Computed values

reduced-density amorphous InGaZnO4 (ρ = 5.53 g cm⁻³), In atom (with a share of the trapped electrons; neighbours O at 2.15, 2.21 and 2.26 Å; nearest metal Zn at 3.05 Å; 1.56 Å from the defect) at an O vacancy (charge 0; the missing O was bonded to 2 In and 1 Zn; nearest metals In at 1.6 Å, In at 1.9 Å, Zn at 3.4 Å, Zn at 3.4 Å and Zn at 3.5 Å) / r2SCAN (remark: not checked against measurements; a learned potential made the glass; with the core hole its sign may differ) / initial-state ΔBE(In 1s) vs. the In mean in the defect-free film 0.48 eV / In 1s BE shift (initial state only, same atom, defective minus pristine) 0.62 eV